Simulation summary

DFT (r2SCAN) predicts that rhombohedral CaSb<sub>2</sub>Te<sub>4</sub> [R-3m, rhombohedral] (temperature: 300, doping: 20) has a complexity factor (n-type, 10²⁰ carriers/cm³, 300 K) of 0.8, a best-to-worst-axis S²σ ratio at 300 K, at the electron concentration that maximises the best-axis S²σ of 9.5, a complexity factor (p-type, 10²⁰ carriers/cm³, 300 K) of 1.1 and a p-type PF_best/PF_worst at 300 K and the optimal doping for the best axis of 6.6.
DFT (r2SCAN) gives trigonal KZr<sub>2</sub>N<sub>3</sub> [P-3m1, trigonal] (temperature: 300, doping: 20) a complexity factor (n-type, 10²⁰ carriers/cm³, 300 K) of 4.9, a best-to-worst-axis S²σ ratio at 300 K, at the electron concentration that maximises the best-axis S²σ of 1.2, a complexity factor (p-type, 10²⁰ carriers/cm³, 300 K) of 6.5 and a p-type PF_best/PF_worst at 300 K and the optimal doping for the best axis of 12.2.
DFT (r2SCAN) gives tetragonal ordered Cs<sub>0.5</sub>Li<sub>0.5</sub>Al<sub>2</sub>SbTe<sub>2</sub> [I-4m2, tetragonal] (temperature: 300, doping: 20) a complexity factor (n-type, 10²⁰ carriers/cm³, 300 K) of 1.1, a best-to-worst-axis S²σ ratio at 300 K, at the electron concentration that maximises the best-axis S²σ of 17.8, a complexity factor (p-type, 10²⁰ carriers/cm³, 300 K) of 1.8 and a p-type PF_best/PF_worst at 300 K and the optimal doping for the best axis of 1000.